First-principles data

Sn5S2Te3 (Cm) by HSE06 -> computed energy gap 0.36 eV
Ag2ZnSiSe3S (P1) by PBEsol -> formation energy per atom -0.39 eV atom⁻¹